[B3LYP] rhombohedral ordered In₀.₅Al₀.₅As₀.₅Sb₀.₅ in R3m, no. 160: calculated smallest direct gap = 0.846 eV